Simulation summary

* Ba4ZrO6 (space group R-3c), (10-11) surface, O termination above Ba, from the bulk band edges: HSE06 electron affinity -0.61 eV
* BaLaBS4 (space group P21/m), (10-1) surface, B termination above S, from the bulk band edges: r2SCAN electron affinity 2.53 eV
* MnMoTeO6 (space group P21212), (001) surface, 2 O termination above Mo, from the bulk band edges: r2SCAN+U+rVV10 electron affinity 4.88 eV
* zinc-blende AlN, (110) surface, AlN termination above AlN, from the bulk band edges: r2SCAN electron affinity 2.42 eV; vs measured: AlN (P63mc): electron affinity = 1.9 eV